Relaxed structures from a DFT study of interstitial Mn at the Frank partial of interstitial type in Si (Fd-3m)

They can include metastable forms and reference structures, such as a clean host or a free molecule. Learned potentials proposed many of the starting structures, and made any amorphous part.

The defect in the dipole's cell (MnSi624, net moment 3 μB), relaxed in r2SCAN:
625
Lattice="20.0514 -20.3168 -0.0005 20.2121 20.3168 -0.0013 0 0 15.3992" pbc="T T T"
Si 25.355 -12.402 0.018
Si 18.65 -9.757 0.016
Si 14.122 -9.152 0
Si 20.898 -9.012 0.036
Si 14.137 -6.762 0.039
Si 25.553 6.838 0.005
Si 18.801 9.021 0.035
Si 21.048 9.774 0.011
Si 14.338 12.394 0.022
Si 25.37 -10.061 0.054
Si 27.655 -9.539 0.098
Si 27.651 -7.161 0.109
Si 20.921 -6.662 0.075
Si 29.927 -6.625 0.106
Si 23.2 -5.978 0.095
Si 16.371 -5.894 0.064
Si 29.956 -4.252 0.123
Si 23.241 -3.601 0.135
Si 16.384 -3.515 0.114
Si 11.8 -2.806 0.117
Si 18.662 -2.737 0.124
Si 21.044 2.753 0.119
Si 27.906 2.898 0.093
Si 23.324 3.537 0.109
Si 16.457 3.603 0.134
Si 23.333 5.922 0.054
Si 16.5 5.978 0.095
Si 9.779 6.555 0.129
Si 18.779 6.67 0.072
Si 12.045 7.131 0.115
Si 12.043 9.51 0.098
Si 14.325 10.05 0.057
Si 25.526 -2.894 0.157
Si 25.455 -0.466 0.25
Si 18.712 -0.364 0.187
Si 20.986 0.379 0.186
Si 14.17 2.892 0.164
Si 9.759 4.16 0.174
Si 14.177 0.472 0.276
Si 11.915 -0.293 0.424
Si 27.668 0.327 0.448
Si 8.294 -1.333 1.471
Si 31.25 1.374 1.517
Si 6.007 -1.132 1.597
Si 33.683 -1.105 1.691
Si 5.947 1.129 1.655
Si 33.571 1.161 1.676
Si 3.835 1.957 1.742
Si 37.795 1.982 1.745
Si 22.078 18.353 1.735
Si 19.731 -19.145 1.758
Si 17.556 -15.993 1.84
Si 6.383 -4.758 1.839
Si 8.502 -3.627 1.838
Si 35.805 -1.931 1.757
Si 31.204 3.717 1.818
Si 33.329 4.814 1.831
Si 22.125 16.012 1.835
Si 19.93 19.161 1.757
Si 24.115 -16.062 1.87
Si 19.751 -15.205 1.857
Si 26.441 -13.256 1.943
Si 13.091 -13.177 1.862
Si 19.751 -12.874 1.898
Si 15.274 -12.217 1.885
Si 21.985 -12.151 1.918
Si 15.278 -9.861 1.922
Si 10.813 -9.55 1.885
Si 17.506 -9.013 1.944
Si 10.856 -7.176 1.882
Si 33.327 -4.739 1.907
Si 35.615 -4.238 1.875
Si 6.36 4.736 1.898
Si 26.71 6.129 1.925
Si 28.851 7.26 1.873
Si 22.198 9.037 1.939
Si 28.886 9.628 1.876
Si 24.423 9.902 1.916
Si 17.705 12.154 1.919
Si 24.429 12.258 1.882
Si 19.938 12.887 1.895
Si 26.613 13.235 1.861
Si 13.252 13.25 1.948
Si 19.932 15.218 1.856
Si 28.741 -10.452 2.028
Si 22.005 -9.818 1.959
Si 24.281 -9.199 1.982
Si 31.007 -7.522 2.037
Si 24.298 -6.84 2.016
Si 17.521 -6.651 1.985
Si 26.579 -6.234 2.038
Si 12.98 -6.021 1.967
Si 19.783 -5.882 2.004
Si 12.969 -3.587 2.032
Si 19.815 -3.517 2.044
Si 15.23 -2.733 2.047
Si 24.493 2.762 2.037
Si 19.891 3.531 2.041
Si 26.723 3.724 1.984
Si 19.922 5.895 2
Si 13.112 6.2 2.044
Si 22.183 6.675 1.978
Si 15.392 6.823 2.018
Si 8.695 7.488 2.039
Si 15.413 9.187 1.984
Si 17.687 9.818 1.958
Si 10.96 10.422 2.027
Si 26.61 -3.834 2.071
Si 28.938 -3.383 2.102
Si 22.102 -2.791 2.064
Si 22.126 -0.409 2.121
Si 17.573 0.423 2.12
Si 17.602 2.799 2.062
Si 10.793 3.154 2.134
Si 13.074 3.795 2.079
Si 15.306 -0.339 2.174
Si 24.391 0.352 2.174
Si 10.876 0.718 2.425
Mn 28.77 1.236 2.447
Si 28.904 -1.091 2.55
Si 8.822 -0.065 3.334
Si 5.028 -1.92 3.544
Si 30.826 0.106 3.47
Si 32.507 -1.583 3.623
Si 2.872 -1.155 3.65
Si 7.147 1.598 3.575
Si 34.624 1.95 3.586
Si 20.747 -18.342 3.686
Si 36.826 -1.14 3.675
Si 2.834 1.157 3.666
Si 36.783 1.174 3.656
Si 18.915 18.358 3.685
Si 20.827 -16.001 3.778
Si 23.045 -15.265 3.798
Si 16.465 -15.224 3.771
Si 23.076 -12.953 3.841
Si 16.43 -12.902 3.809
Si 18.642 -12.101 3.827
Si 11.974 -10.183 3.813
Si 9.708 -6.528 3.8
Si 5.178 -4.208 3.754
Si 9.726 -4.14 3.786
Si 32.245 -3.882 3.832
Si 7.444 3.881 3.82
Si 34.507 4.244 3.758
Si 30.02 4.332 3.76
Si 30.04 6.677 3.792
Si 32.162 7.787 3.793
Si 25.582 9.197 3.845
Si 27.742 10.267 3.81
Si 21.05 12.115 3.823
Si 27.784 12.629 3.791
Si 23.261 12.928 3.804
Si 16.613 12.96 3.841
Si 23.222 15.249 3.765
Si 16.638 15.276 3.8
Si 18.854 16.015 3.776
Si 25.356 -12.4 3.869
Si 25.37 -10.059 3.906
Si 18.645 -9.762 3.867
Si 27.656 -9.536 3.95
Si 14.132 -9.138 3.851
Si 20.892 -9.021 3.887
Si 14.142 -6.753 3.89
Si 20.913 -6.674 3.926
Si 23.189 -6 3.945
Si 16.376 -5.889 3.915
Si 27.995 3.059 3.86
Si 23.338 5.918 3.904
Si 16.5 5.979 3.945
Si 18.779 6.67 3.922
Si 25.57 6.805 3.877
Si 18.801 9.021 3.885
Si 21.049 9.774 3.862
Si 14.324 10.05 3.907
Si 14.337 12.394 3.873
Si 27.654 -7.156 3.966
Si 29.931 -6.619 3.993
Si 23.227 -3.633 3.982
Si 16.387 -3.512 3.965
Si 25.507 -2.945 4.01
Si 11.8 -2.807 3.968
Si 18.665 -2.735 3.974
Si 18.714 -0.364 4.038
Si 20.989 0.379 4.037
Si 21.048 2.752 3.968
Si 14.169 2.892 4.014
Si 23.329 3.535 3.951
Si 16.457 3.603 3.984
Si 9.758 4.16 4.024
Si 9.778 6.555 3.979
Si 12.045 7.131 3.966
Si 12.043 9.51 3.951
Si 29.95 -4.243 4.057
Si 25.498 -0.549 4.108
Si 14.176 0.472 4.127
Si 11.914 -0.293 4.274
Si 27.8 -0.065 4.292
Si 8.293 -1.333 5.322
Si 6.005 -1.131 5.447
Si 31.421 1.39 5.395
Si 33.73 -1.11 5.539
Si 5.945 1.129 5.505
Si 33.696 1.154 5.511
Si 19.731 -19.144 5.606
Si 35.838 -1.946 5.604
Si 3.834 1.957 5.592
Si 37.794 1.983 5.592
Si 22.077 18.355 5.583
Si 19.928 19.162 5.605
Si 24.115 -16.062 5.72
Si 17.558 -15.992 5.691
Si 19.753 -15.203 5.707
Si 13.089 -13.187 5.719
Si 19.753 -12.873 5.748
Si 15.271 -12.22 5.74
Si 10.812 -9.557 5.739
Si 10.856 -7.181 5.736
Si 6.382 -4.757 5.689
Si 35.623 -4.247 5.726
Si 8.501 -3.627 5.688
Si 31.184 3.694 5.671
Si 6.36 4.736 5.748
Si 33.308 4.803 5.691
Si 28.848 7.238 5.73
Si 28.887 9.614 5.737
Si 24.43 12.257 5.732
Si 19.938 12.887 5.744
Si 26.612 13.235 5.712
Si 19.932 15.218 5.705
Si 22.125 16.014 5.684
Si 26.441 -13.256 5.793
Si 21.987 -12.148 5.769
Si 15.277 -9.863 5.775
Si 22.008 -9.814 5.809
Si 24.285 -9.193 5.834
Si 17.505 -9.014 5.796
Si 17.521 -6.653 5.836
Si 12.979 -6.023 5.819
Si 33.33 -4.737 5.758
Si 26.775 3.598 5.835
Si 19.923 5.894 5.849
Si 26.737 6.046 5.796
Si 22.186 6.672 5.826
Si 22.199 9.035 5.789
Si 15.413 9.187 5.834
Si 17.686 9.819 5.807
Si 24.424 9.9 5.767
Si 17.705 12.156 5.768
Si 13.254 13.251 5.799
Si 28.742 -10.451 5.879
Si 31.01 -7.529 5.904
Si 24.306 -6.832 5.868
Si 26.588 -6.221 5.895
Si 19.783 -5.883 5.855
Si 26.621 -3.816 5.932
Si 12.968 -3.588 5.883
Si 19.816 -3.518 5.895
Si 22.105 -2.795 5.91
Si 15.23 -2.734 5.897
Si 24.505 2.739 5.864
Si 17.603 2.798 5.911
Si 19.893 3.53 5.889
Si 13.073 3.795 5.929
Si 13.112 6.2 5.895
Si 15.391 6.824 5.867
Si 8.694 7.488 5.889
Si 10.961 10.417 5.885
Si 28.908 -3.211 6.009
Si 22.139 -0.415 5.961
Si 15.306 -0.34 6.024
Si 24.413 0.338 6.004
Si 17.573 0.422 5.969
Si 10.793 3.154 5.984
Si 28.836 -0.802 6.334
Si 10.873 0.718 6.275
Si 8.819 -0.064 7.184
Si 30.863 0.078 7.222
Si 5.025 -1.919 7.394
Si 7.143 1.598 7.426
Si 34.666 1.95 7.447
Si 20.745 -18.341 7.537
Si 32.534 -1.587 7.46
Si 2.869 -1.154 7.5
Si 36.836 -1.141 7.528
Si 2.832 1.158 7.516
Si 36.813 1.173 7.521
Si 18.922 18.356 7.537
Si 20.828 -16 7.628
Si 23.046 -15.265 7.648
Si 16.467 -15.221 7.621
Si 5.177 -4.207 7.603
Si 9.725 -4.14 7.636
Si 29.97 4.183 7.628
Si 34.511 4.243 7.607
Si 29.991 6.575 7.646
Si 32.126 7.734 7.645
Si 27.783 12.63 7.642
Si 23.221 15.25 7.614
Si 18.857 16.014 7.627
Si 23.078 -12.952 7.691
Si 16.435 -12.899 7.661
Si 25.357 -12.398 7.719
Si 18.647 -12.096 7.678
Si 11.957 -10.219 7.665
Si 18.652 -9.756 7.717
Si 14.119 -9.157 7.702
Si 20.9 -9.01 7.737
Si 14.135 -6.765 7.74
Si 9.707 -6.528 7.651
Si 32.246 -3.878 7.679
Si 7.444 3.881 7.669
Si 23.342 5.91 7.749
Si 25.576 6.791 7.718
Si 18.801 9.021 7.733
Si 25.585 9.187 7.69
Si 21.048 9.774 7.71
Si 27.74 10.267 7.661
Si 21.05 12.115 7.672
Si 14.338 12.395 7.724
Si 23.26 12.929 7.652
Si 16.615 12.957 7.692
Si 16.642 15.272 7.653
Si 25.373 -10.056 7.757
Si 27.658 -9.532 7.801
Si 27.656 -7.151 7.818
Si 20.924 -6.66 7.776
Si 29.925 -6.589 7.84
Si 23.204 -5.975 7.796
Si 16.371 -5.896 7.765
Si 23.246 -3.598 7.834
Si 16.384 -3.516 7.814
Si 11.799 -2.807 7.818
Si 18.663 -2.738 7.823
Si 21.055 2.749 7.811
Si 27.913 2.817 7.793
Si 23.341 3.526 7.789
Si 16.457 3.603 7.833
Si 16.5 5.978 7.794
Si 9.779 6.555 7.829
Si 18.779 6.67 7.77
Si 12.045 7.13 7.819
Si 12.044 9.508 7.806
Si 14.325 10.051 7.758
Si 29.941 -4.201 7.894
Si 25.533 -2.894 7.862
Si 18.717 -0.366 7.883
Si 20.996 0.376 7.878
Si 14.17 2.891 7.862
Si 9.758 4.16 7.874
Si 25.529 -0.47 7.969
Si 14.174 0.471 7.975
Si 11.912 -0.294 8.123
Si 27.792 0.289 8.139
Si 8.29 -1.332 9.171
Si 31.379 1.353 9.206
Si 6.003 -1.13 9.297
Si 33.666 1.151 9.336
Si 33.733 -1.111 9.386
Si 5.94 1.13 9.356
Si 3.827 1.957 9.446
Si 22.078 18.356 9.436
Si 19.742 -19.144 9.465
Si 17.56 -15.991 9.54
Si 6.38 -4.755 9.538
Si 8.5 -3.626 9.537
Si 35.841 -1.945 9.455
Si 37.81 1.984 9.456
Si 31.19 3.658 9.53
Si 33.307 4.792 9.54
Si 22.125 16.015 9.533
Si 19.93 19.162 9.46
Si 24.116 -16.062 9.57
Si 19.755 -15.201 9.557
Si 26.442 -13.256 9.643
Si 13.082 -13.198 9.566
Si 19.756 -12.87 9.598
Si 15.266 -12.225 9.587
Si 21.99 -12.145 9.619
Si 15.275 -9.868 9.623
Si 10.809 -9.563 9.587
Si 17.503 -9.015 9.645
Si 10.856 -7.185 9.584
Si 33.33 -4.735 9.605
Si 35.623 -4.247 9.575
Si 6.361 4.737 9.598
Si 28.841 7.226 9.579
Si 22.198 9.033 9.635
Si 28.887 9.605 9.583
Si 24.423 9.898 9.609
Si 17.707 12.153 9.618
Si 24.429 12.256 9.578
Si 19.939 12.886 9.594
Si 26.61 13.237 9.56
Si 13.253 13.254 9.648
Si 19.934 15.217 9.555
Si 28.742 -10.449 9.729
Si 22.012 -9.81 9.659
Si 24.287 -9.186 9.683
Si 31.006 -7.512 9.748
Si 24.31 -6.822 9.718
Si 17.521 -6.654 9.685
Si 26.59 -6.208 9.743
Si 12.978 -6.026 9.668
Si 19.783 -5.881 9.704
Si 12.968 -3.59 9.732
Si 19.815 -3.518 9.744
Si 15.229 -2.735 9.746
Si 24.478 2.748 9.733
Si 19.896 3.529 9.734
Si 26.738 3.607 9.709
Si 19.923 5.894 9.696
Si 26.725 6.051 9.651
Si 13.114 6.196 9.743
Si 22.186 6.669 9.671
Si 15.392 6.822 9.717
Si 8.695 7.489 9.739
Si 15.414 9.186 9.683
Si 17.687 9.817 9.656
Si 10.96 10.428 9.733
Si 26.625 -3.799 9.78
Si 28.904 -3.161 9.842
Si 22.103 -2.789 9.761
Si 22.128 -0.411 9.815
Si 17.572 0.422 9.814
Si 17.605 2.798 9.758
Si 10.793 3.153 9.833
Si 13.074 3.792 9.778
Si 15.305 -0.34 9.87
Si 24.395 0.351 9.862
Si 10.875 0.718 10.124
Si 28.811 -0.719 10.151
Si 8.821 -0.064 11.033
Si 30.853 0.079 11.067
Si 5.025 -1.917 11.245
Si 32.529 -1.584 11.302
Si 7.146 1.598 11.273
Si 34.636 1.942 11.285
Si 20.74 -18.342 11.4
Si 2.868 -1.154 11.353
Si 36.832 -1.141 11.382
Si 2.828 1.158 11.374
Si 36.791 1.173 11.366
Si 18.918 18.357 11.39
Si 20.83 -16 11.477
Si 23.047 -15.264 11.497
Si 16.466 -15.224 11.47
Si 23.079 -12.951 11.541
Si 16.433 -12.902 11.508
Si 18.645 -12.097 11.526
Si 11.957 -10.221 11.512
Si 9.706 -6.529 11.497
Si 5.176 -4.205 11.453
Si 9.725 -4.14 11.484
Si 32.246 -3.874 11.527
Si 7.444 3.88 11.519
Si 29.967 4.178 11.475
Si 34.51 4.236 11.456
Si 29.99 6.571 11.494
Si 32.124 7.732 11.491
Si 25.579 9.196 11.537
Si 27.739 10.267 11.505
Si 21.05 12.114 11.522
Si 27.782 12.629 11.488
Si 23.258 12.932 11.498
Si 16.617 12.957 11.541
Si 16.645 15.271 11.5
Si 23.22 15.252 11.462
Si 18.858 16.014 11.476
Si 25.358 -12.396 11.568
Si 25.374 -10.053 11.605
Si 18.651 -9.756 11.566
Si 27.659 -9.527 11.649
Si 14.118 -9.158 11.55
Si 20.899 -9.01 11.586
Si 14.135 -6.767 11.589
Si 20.924 -6.659 11.625
Si 23.203 -5.973 11.645
Si 16.37 -5.896 11.613
Si 23.333 5.918 11.602
Si 16.501 5.977 11.644
Si 18.779 6.669 11.619
Si 25.563 6.803 11.566
Si 18.801 9.02 11.583
Si 12.045 9.503 11.646
Si 21.048 9.773 11.558
Si 14.326 10.05 11.606
Si 14.34 12.394 11.571
Si 27.656 -7.145 11.665
Si 29.92 -6.566 11.681
Si 29.934 -4.165 11.733
Si 23.244 -3.596 11.684
Si 16.384 -3.517 11.664
Si 25.53 -2.888 11.711
Si 11.799 -2.808 11.667
Si 18.662 -2.738 11.673
Si 18.706 -0.365 11.731
Si 20.978 0.379 11.726
Si 21.043 2.752 11.667
Si 27.899 2.831 11.654
Si 14.171 2.891 11.712
Si 23.322 3.536 11.651
Si 16.459 3.602 11.682
Si 9.758 4.159 11.724
Si 9.779 6.553 11.678
Si 12.046 7.127 11.664
Si 25.515 -0.464 11.82
Si 14.177 0.471 11.825
Si 11.914 -0.294 11.973
Si 27.771 0.303 12
Si 8.294 -1.332 13.02
Si 6.006 -1.131 13.147
Si 31.362 1.356 13.055
Si 33.716 -1.112 13.239
Si 5.948 1.129 13.206
Si 33.65 1.151 13.189
Si 19.715 -19.145 13.32
Si 35.827 -1.944 13.306
Si 3.837 1.957 13.294
Si 37.773 1.98 13.313
Si 22.074 18.355 13.288
Si 19.925 19.161 13.313
Si 24.115 -16.062 13.42
Si 17.561 -15.993 13.388
Si 19.755 -15.204 13.405
Si 13.085 -13.195 13.412
Si 19.754 -12.872 13.446
Si 15.268 -12.224 13.435
Si 10.81 -9.559 13.434
Si 10.855 -7.182 13.432
Si 6.381 -4.754 13.386
Si 33.335 -4.738 13.449
Si 35.626 -4.247 13.421
Si 8.501 -3.625 13.386
Si 31.191 3.665 13.376
Si 6.361 4.736 13.447
Si 33.309 4.795 13.386
Si 28.84 7.236 13.424
Si 28.886 9.613 13.428
Si 24.426 12.265 13.424
Si 19.939 12.886 13.445
Si 26.61 13.239 13.407
Si 19.932 15.218 13.406
Si 22.124 16.013 13.385
Si 26.442 -13.257 13.492
Si 21.988 -12.146 13.468
Si 15.275 -9.867 13.472
Si 22.01 -9.811 13.508
Si 24.286 -9.187 13.532
Si 17.503 -9.015 13.493
Si 17.52 -6.654 13.534
Si 12.979 -6.024 13.516
Si 19.92 5.895 13.548
Si 26.716 6.077 13.496
Si 22.181 6.674 13.525
Si 22.195 9.037 13.487
Si 15.414 9.186 13.533
Si 17.688 9.818 13.507
Si 24.416 9.912 13.454
Si 17.706 12.155 13.47
Si 13.254 13.251 13.495
Si 28.742 -10.452 13.575
Si 31.01 -7.53 13.572
Si 24.307 -6.824 13.567
Si 26.588 -6.21 13.592
Si 19.782 -5.882 13.553
Si 26.622 -3.801 13.626
Si 12.968 -3.589 13.581
Si 19.814 -3.518 13.594
Si 22.101 -2.788 13.611
Si 15.229 -2.734 13.596
Si 17.601 2.798 13.611
Si 24.474 2.756 13.586
Si 19.89 3.53 13.589
Si 26.729 3.643 13.553
Si 13.075 3.794 13.628
Si 13.114 6.199 13.593
Si 15.393 6.823 13.566
Si 8.695 7.487 13.588
Si 10.961 10.416 13.57
Si 28.897 -3.153 13.693
Si 22.107 -0.409 13.657
Si 15.306 -0.34 13.723
Si 17.572 0.422 13.668
Si 24.362 0.357 13.699
Si 10.794 3.153 13.683
Si 28.776 -0.701 14.035
Si 10.876 0.718 13.973
Si 8.823 -0.065 14.883
Si 30.83 0.078 14.918
Si 5.028 -1.92 15.094
Si 7.149 1.598 15.125
Si 20.746 -18.342 15.238
Si 32.502 -1.589 15.154
Si 2.872 -1.155 15.201
Si 36.818 -1.14 15.233
Si 2.834 1.157 15.217
Si 36.75 1.173 15.231
Si 34.58 1.942 15.161
Si 18.909 18.359 15.242
Si 20.827 -16.001 15.327
Si 23.044 -15.266 15.347
Si 16.472 -15.224 15.316
Si 9.708 -6.525 15.346
Si 5.178 -4.209 15.304
Si 9.726 -4.138 15.334
Si 29.977 4.221 15.312
Si 34.515 4.242 15.3
Si 30.001 6.603 15.339
Si 32.134 7.748 15.338
Si 27.783 12.637 15.336
Si 23.222 15.249 15.314
Si 18.853 16.015 15.327
Si 23.075 -12.954 15.39
Si 16.433 -12.902 15.356
Si 18.645 -12.098 15.374
Si 11.961 -10.209 15.361
Si 32.254 -3.887 15.372
Si 7.445 3.881 15.369
Si 25.573 9.22 15.379
Si 27.739 10.277 15.351
Si 21.051 12.115 15.373
Si 23.261 12.928 15.352
Si 16.614 12.96 15.393
Si 16.639 15.276 15.353
